Within PBEsol (partly with r2SCAN force constants) + T-matrix and Boltzmann transport, a vacancy on N's site in beta-Si3N4 [P63/m] (6h N site, charge +1, no free-carrier scattering, 1e20 defects/cm³, averaged over directions) (remark: the same calculation in r2SCAN missed its lab check on dopants that give free carriers; the defect's scattering is probably a little low; this method makes the pure crystal's conductivity far too high; a lower structure may have been missed; this charge state may not be the stable one) is found to have a lattice thermal conductivity at 300 K (free paths limited by boundaries to 20 nm) of 17.2 W/(m K), a lattice thermal conductivity at 300 K (free paths limited by boundaries to 100 nm) of 31.5 W/(m K) and a lattice thermal conductivity at 300 K (free paths limited by boundaries to 1000 nm) of 48.8 W/(m K).
Within PBEsol (partly with r2SCAN force constants) + T-matrix and Boltzmann transport, Na substituting for Ga in ZnInGaO$_4$ [R3m] (orientationally averaged, ordered configuration, 1×10²⁰ cm⁻³ defects in the -2 charge state, without scattering by free carriers) (remark: the same calculation in r2SCAN missed its lab check on dopants that give free carriers; the defect's scattering is probably a little low; the real, disordered material conducts heat much less well) is found to have a lattice thermal conductivity at 300 K (free paths limited by boundaries to 20 nm) of 4.86 W/(m K), a lattice thermal conductivity at 300 K (free paths limited by boundaries to 100 nm) of 8.28 W/(m K) and a lattice thermal conductivity at 300 K (free paths limited by boundaries to 1000 nm) of 13.8 W/(m K).
A Co substitutional in C [Fd$\bar{3}$m] (q = +1, without phonon-carrier scattering) was studied in HSE06 (partly with r2SCAN force constants) + T-matrix and Boltzmann transport (remark: the same calculation in r2SCAN missed its lab check on dopants that give free carriers; rough, as it's largely extrapolated to long waves; from a small supercell, whose images affect the defect strongly), where its lattice thermal conductivity at 300 K (1e21 defects/cm³) equals 211 W/(m K).
Cu substituting for C in 4H-SiC (4H phase, Cu displaced from the quasi-cubic C site on relaxation, +3 charge state, 1×10²⁰ defects per cm³, without phonon-electron scattering, isotropic average) was studied in PBEsol (partly with r2SCAN force constants) + T-matrix and Boltzmann transport (remark: the same calculation in r2SCAN missed its lab check on dopants that give free carriers; may not be converged in the phonon mesh; from a small supercell, whose images affect the defect strongly), where its lattice thermal conductivity at 300 K (with only the defect's mass change) equals 209 W/(m K).
Within r2SCAN + T-matrix and Boltzmann transport, Bi on Al's site in α-Al2O3 [R-3c] (neutral, 1e20 defects/cm³) (remark: this method missed its lab check; may not be converged in the phonon mesh) is found to have a lattice thermal conductivity at 300 K (perpendicular to c) of 24.1 W/(m K) and a lattice thermal conductivity at 300 K (along c) of 25.1 W/(m K).
Within HSE06 (partly with r2SCAN force constants) + T-matrix and Boltzmann transport, vanadium substituting for Mg in periclase (MgO) (1×10^20 uncharged defects per cm³, each with 3 unpaired electrons) (remark: the same calculation in r2SCAN missed its lab check; leaves out scattering by the defect's spin or reorientation) is found to have a lattice thermal conductivity at 300 K (with only the defect's mass change) of 48.7 W/(m K) and a lattice thermal conductivity at 300 K (with only the defect's force-constant change) of 53.0 W/(m K).
Within r2SCAN + T-matrix and Boltzmann transport, In substituting for B in BN [F$\bar{4}$3m] (neutral, defect concentration 1 × 10²⁰ cm⁻³) (remark: this method missed its lab check) is found to have a lattice thermal conductivity at 300 K (with only the defect's mass change) of 331 W/(m K) and a lattice thermal conductivity at 300 K (with only the defect's force-constant change) of 419 W/(m K).
Within HSE06 (partly with r2SCAN force constants) + T-matrix and Boltzmann transport, Si substituting for Sb in zinc-blende GaSb (defects of charge -1 at 1 × 10²⁰ cm⁻³, no scattering by free electrons or holes) (remark: the same calculation in r2SCAN missed its lab check on dopants that give free carriers; the defect's scattering is probably a little low) is found to have a lattice thermal conductivity at 300 K (free paths limited by boundaries to 20 nm) of 4.07 W/(m K), a lattice thermal conductivity at 300 K (free paths limited by boundaries to 100 nm) of 8.92 W/(m K) and a lattice thermal conductivity at 300 K (free paths limited by boundaries to 1000 nm) of 18.6 W/(m K).